Computed values

Formula & Space group & Method & Mean atomic volume [Å³ per atom] \\
\hline
NbAuAl2 & P4/mmm & DFT-r2SCAN & 16.3 \\